crystal, symmetry, case, functional, remark, average DOS within approximately ±0.4 eV of the Fermi level [states/eV per atom]
monoclinic Cd4CuGaO6, P2/m, -, DFT (r2SCAN), -, 0.124
monoclinic Hf2Zr3MoN6, Cm, -2.25% biaxial strain in the (100) plane, DFT-PBEsol, -, 0.349
monoclinic SnGeSe4, P21/c, +1.6% uniaxial strain along [010], DFT-PBEsol, doubtful, 0.229
trigonal Ga5SbAs6, P3m1, -, DFT-PBEsol, -, 0.269